Calculations on a near-interface H_i at the GaN(1-100)/SiO2 interface (2.9 Å from interface 2 in a-SiO2, bonded to 1 O for q = +1 and to 2 Ga for q = -1) with HSE06 (remark: one site in one model; one charge is only metastable; its depth differs with its charge; this method missed its lab check) yield a thermodynamic charge transition level ε(+1/0) referenced to the GaN valence band maximum of 4.93 eV, an energy from the +1/0 defect transition level up to the GaN CBM of -1.72 eV, a (+1/0) charge transition level above the VBM of amorphous SiO2 of 6.11 eV, a depth of the (+1/0) defect level below the conduction band edge of amorphous SiO2 of 1.36 eV, a thermodynamic charge transition level ε(+1/-1) referenced to the GaN valence band maximum of 3.66 eV and an energy from the +1/-1 defect transition level up to the GaN CBM of -0.45 eV.